[Ru(C$_{2}$F$_{3}$O$_{2}$)(H$_{2}$O)$_{5}$]2+ in water, octahedral, doublet, ligand bound by 1 carboxyl O; ligand, in any protonation state: trifluoroacetate; B3LYP-D4/C-PCM with 12 explicit outer waters; average Ru–O(carboxyl) bond length 2.045 angstrom; mean Ru–O(water) bond distance 2.057 angstrom; number of hydrogen bonds donated to outer-sphere water molecules 9; number of hydrogen bonds accepted from outer-sphere water molecules 2
polar orthorhombic (Pca21) HfO2 with Lu on 6.25% of the cation sites and Nb on 6.25% of the cation sites, stress-free, one quasi-random Hf28Lu2Nb2O64 cell, uniform polarization reversal through the tetragonal structure; r2SCAN (remark: not checked against measurements); switching barrier E$_{b}$ 69.3 meV per formula unit; reaction energy of polarization switching, E$_{final}$ − E$_{initial}$, without dopant rearrangement -2.3 meV per formula unit; half of the polarisation reversal 2P_s along the c-axis 52.1 μC/cm2
an isolated pair of neutral V and Kr atoms, lowest electronic state found, spin-unrestricted; scalar-relativistic MP2 (remark: unlike r2SCAN's); excess of α over β electrons at an interatomic distance of 1 Å 1; excess of α over β electrons at an interatomic distance of 1.4 Å 3
the gas-phase reaction AlEt3(PMe3) → AlEt3 + PMe3; ωB97M-V//PBE0-D3(BJ) (remark: this method missed its lab check); bond dissociation enthalpy at 298 K 92.9 kJ mol⁻¹; Gibbs free energy of reaction at 298 K and 1 bar 41 kJ mol⁻¹; Gibbs free energy of reaction at 500 K and 1 bar 5 kJ mol⁻¹; Gibbs free energy of reaction at 700 K and 1 bar -31 kJ mol⁻¹
amorphous InGaZnO4 (cooled at 270 K/ps), In atom (bonded to 6 O; 3.97 Å from the defect) at an O vacancy holding one H (charge -1; as H on metal; the missing O was bonded to 2 In and 2 Ga; nearest metals Ga at 1.8 Å, Ga at 2.3 Å, In at 2.5 Å, Zn at 3.4 Å and In at 3.5 Å); r2SCAN (remark: not checked against measurements; a learned potential made the glass; the structure isn't a minimum in HSE06; it may ionize in a larger cell; metals trap two of the electrons, and in HSE06 such forms are almost never as stable as charge +1; includes a lasting rearrangement of the glass; without the cell's charged background, about 0.2 eV higher per unit of positive charge; with the core hole its sign may differ); initial-state In 1s binding energy relative to the average for indium in the defect-free film -0.25 eV; initial-state contribution to the In 1s binding energy shift, referenced to the same atom with no defect present -0.06 eV
amorphous indium-zinc oxide (1:3 In:Zn), O atom (neighbours Zn at 1.95 Å (which has 4 O), Zn at 2.01 Å (4 O), Zn at 2.01 Å (3 O), In at 2.08 Å (5 O); 2.77 Å from the defect) at an O vacancy (charge 0; the missing O was bonded to 1 In and 3 Zn; nearest metals Zn at 1.6 Å, Zn at 1.8 Å, In at 1.9 Å, Zn at 3.1 Å and Zn at 3.2 Å); HSE06 on r2SCAN geometries (remark: such values missed their lab check; a learned potential made the glass; it may ionize in a larger cell); ¹⁷O quadrupolar coupling constant C_Q 2.65 MHz; quadrupolar asymmetry 0.14
fluorinated β-phase Ga$_{2}$O$_{3}$(010) with 11.6 F per square nanometre, reaction Ga(N2H4)* + N2H4(g) → Ga(N2H4)2* at a top Ga atom (originally bonded to 3 F and 2 O), periodic surface cell, 1.37 nm² in area; ωB97M-V//r2SCAN+rVV10 (remark: not checked against measurements; a state may be metastable; the surface is metastable, as it has a lower form); ΔE$_{uptake}$ of the ligand -1.23 eV
CH2CHCH2O adsorbed on Cu(111); rev-vdW-DF2; net Bader charge of the adsorbate -0.56 e; adsorbate-induced work function change, one adsorbate per 0.9 nm² -0.82 eV; highest harmonic vibrational frequency of the adsorbate 3115 cm⁻¹